Calculated properties

amorphous In-Ga-Zn oxide (In:Ga:Zn = 1:1:4), O atom (bonded to 1 In, 1 Ga and 1 Zn; 3.87 Å from the defect) at interstitial H (charge -1; as H on metal; nearest metals Zn at 1.6 Å, Ga at 2.2 Å, Ga at 2.6 Å, Ga at 3.0 Å and Zn at 3.1 Å)
functional: DFT-r2SCAN
remark: such values missed their lab check; a learned potential made the glass; usually not the lowest form at this charge; includes a lasting rearrangement of the glass
¹⁷O quadrupolar coupling constant C_Q: 4.46 MHz
quadrupolar asymmetry: 0.14